{"compound": "Li2AgSb", "space_group": "#63", "system": "(100) surface, t_film = 12.1 Å", "method": "PBE+D3(BJ)", "ionisation energy [eV]": 3.30}
{"compound": "Al3PAs2", "space_group": "#156", "system": "(11-20) surface, t_film = 4.0 Å", "method": "r²SCAN", "ionisation energy [eV]": 6.07}
{"compound": "BiPO4", "space_group": "#63", "system": "(001) surface, t_film = 3.6 Å", "method": "HSE06@PBE", "ionisation energy [eV]": 8.18}
{"compound": "CaHF", "space_group": "F-43m", "system": "(110) surface, 11.6 Å film", "method": "PBEsol", "ionisation energy [eV]": 4.87}
{"compound": "ordered Sc0.75In0.25N", "space_group": "#123", "system": "(110) surface, t_film = 6.8 Å", "method": "LDA", "ionisation energy [eV]": 4.11}
{"compound": "BC8 Ge", "system": "(110) surface, d_slab = 4.9 Å, hydrogen termination", "method": "PBE", "ionisation energy [eV]": 4.87}
{"compound": "Si2CGe", "space_group": "R3m", "system": "(11-20) surface, 3.5 Å film", "method": "PBE", "ionisation energy [eV]": 4.80}
{"compound": "YLuAsBi", "space_group": "R3m", "system": "(11-20) surface, 4.2 Å film", "method": "PBEsol", "ionisation energy [eV]": 4.36}